According to optB88-vdW//rev-vdW-DF2, CH₃ adsorbed on a (111) iridium surface already carrying 1.9 ethylcyclopentadienyl ligands per square nanometer (1.61 nm² cell) (remark: the same calculation in rev-vdW-DF2 missed its lab check on clean surfaces; the clean surface's cell may differ in width) has an E_ads − E_ads(clean surface), positive if weaker of 0.06 eV.
At the r²SCAN+rVV10//rev-vdW-DF2 level, SiCl on Si-terminated tetragonal MoSi₂(112) with 4.8 preadsorbed Si atoms/nm² (1.24 nm² cell) (remark: the same calculation in rev-vdW-DF2 missed its lab check on clean surfaces; the surface itself rearranges) shows an E_ads − E_ads(clean surface), positive if weaker of -0.55 eV.
At the r²SCAN+rVV10//rev-vdW-DF2 level, AlH3(N(CH3)3) adsorbed on Al-terminated θ-CuAl2(001) precovered with 8.2 Cl per nm² (1.46 nm² cell) (remark: the same calculation in rev-vdW-DF2 missed its lab check on clean surfaces; the surface itself rearranges; it binds differently on the clean surface) shows an E_ads − E_ads(clean surface), positive if weaker of -0.32 eV.
According to RPBE//rev-vdW-DF2, (CH3)3CN adsorbed on Mo(110) precovered with 9.1 O per nm² (1.75 nm² cell) (remark: the same calculation in rev-vdW-DF2 missed its lab check on clean surfaces; the clean surface's cell may differ in width) has an E_ads − E_ads(clean surface), positive if weaker of 0.60 eV.
According to rev-vdW-DF2, Ru(tmm) adsorbed on Ru(0001) precovered with 11.8 O per nm² (1.02 nm² cell, tmm: trimethylenemethane) (remark: this method missed its lab check on clean surfaces; it binds differently on the clean surface) has an E_ads − E_ads(clean surface), positive if weaker of 1.29 eV.
At the optB88-vdW//rev-vdW-DF2 level, Si₂H₆* on Ni–Si-terminated NiSi(111) with 1.9 preadsorbed Cp groups per nm² (1.54 nm² cell) (remark: the same calculation in rev-vdW-DF2 missed its lab check on clean surfaces; an adsorbed state may be short-lived; the clean surface's cell may differ in width; it binds differently on the clean surface) shows an E_ads − E_ads(clean surface), positive if weaker of -0.27 eV.
According to r²SCAN+rVV10//rev-vdW-DF2, Ir(CH2CHCH2)3 adsorbed on Al/Ir-terminated IrAl(110) precovered with 2.8 CH2CHCH2 per nm² (1.79 nm² cell) (remark: the same calculation in rev-vdW-DF2 missed its lab check on clean surfaces; it binds differently on the clean surface) has an E_ads − E_ads(clean surface), positive if weaker of 0.25 eV.
At the optB88-vdW//rev-vdW-DF2 level, Al(CH3CH(CH2)CH3)3 adsorbed on Al/Ni-terminated NiAl(110) precovered with 3.0 (Cp) per nm² (1.64 nm² cell) (remark: the same calculation in rev-vdW-DF2 missed its lab check on clean surfaces; it may split as it lands; an adsorbed state may be short-lived; it binds differently on the clean surface) shows an E_ads − E_ads(clean surface), positive if weaker of -0.03 eV.
At the rev-vdW-DF2 level, NH₃ adsorbed on a (111) rhodium surface already carrying 1.9 ethylcyclopentadienyl ligands per square nanometer (1.57 nm² cell) (remark: this method missed its lab check on clean surfaces; the clean surface's cell may differ in width) shows an E_ads − E_ads(clean surface), positive if weaker of 0.43 eV.
At the RPBE//rev-vdW-DF2 level, atomic H adsorbed on Ni-terminated δ-Ni2Si(100) (axes b < a < c) precovered with 1.9 (EtCp) per nm² (1.57 nm² cell) (remark: the same calculation in rev-vdW-DF2 missed its lab check on clean surfaces; the clean surface's cell may differ in width) shows an E_ads − E_ads(clean surface), positive if weaker of 0.25 eV.
At the optB88-vdW//rev-vdW-DF2 level, SiH2I2 adsorbed on Si-terminated CoSi2(111) precovered with 4.0 (Cp) per nm² (1.49 nm² cell) (remark: the same calculation in rev-vdW-DF2 missed its lab check on clean surfaces; the clean surface's cell may differ in width) shows an E_ads − E_ads(clean surface), positive if weaker of -0.10 eV.
According to optB88-vdW//rev-vdW-DF2, SiH₂Cl₂/C54-TiSi₂(111) (Si termination, Cl precoverage 10.3 nm⁻²) (1.36 nm² cell) (remark: the same calculation in rev-vdW-DF2 missed its lab check on clean surfaces; the surface itself rearranges; the layer rearranges into a lower form than its reference; an adsorbed state may be short-lived; the layer has a lower arrangement that the search missed; may include a further rebuilding of the surface; it binds differently on the clean surface) has an E_ads − E_ads(clean surface), positive if weaker of 0.03 eV.